HSE06 ΔSCF on r2SCAN geometries run on c-elemental silicon, palladium on a lattice site (Pd_Si), charge 0, atom: Si with 3 Si at 2.36 to 2.38 Å and 1 Pd at 2.37 Å, 2.4 Å from the defect (remark: such values missed their lab check; the ground state's spin is unsure; one k-point can split like atoms by about 0.3 eV; the frozen core may make Si's shifts 10 to 20% too large) finished: Si 2p core-level shift relative to the perfect crystal = 0.26 eV
HSE06 ΔSCF run on SiO2 on Si(001) under 1.5% biaxial compression, Si atom (bonded to 4 O at 1.61 to 1.62 Å; 5.9 Å into the amorphous SiO2 from the interface) in a stack (remark: atoms' shifts narrowly missed their lab check; one small model of the interface; the frozen core made Si's shifts 12% too large in test molecules; includes this model's interface dipole) finished: EB − ⟨EB⟩ for Si 2p (average taken inside the Si layer) = 4.15 eV
r2SCAN ΔSCF on HSE06 geometries run on SiO₂ on the {0001} faces of 4H-SiC, Si atom (bonded to 1 H at 1.50 Å and 4 O at 1.69 to 1.74 Å; bonded to the added H; 5.1 Å into the amorphous SiO2 from the interface at the C face (000-1) of 4H-SiC) at interstitial H (charge -1; 4.7 Å into the amorphous SiO2 from the interface at the C face (000-1) of 4H-SiC) in a stack (remark: atoms' shifts narrowly missed their lab check; one small model of the interface; the frozen core made Si's shifts 12% too large in test molecules; includes this model's interface dipole) finished: Si 2p binding energy minus its average over interior sites of the 4H-SiC without the defect = 0.45 eV